Simulation summary

Task: estimate the HSEsol result for Xe (Fm3̄m) (remark: doubtful: the result may owe much to the strain of another method's geometry).
Answer: electron effective mass 0.45 m_e

Task: estimate the PBEsol result for magnesium cadmium zinc oxide (MgCd₂Zn₂O₅) (C222₁).
Answer: electron effective mass 0.12 m_e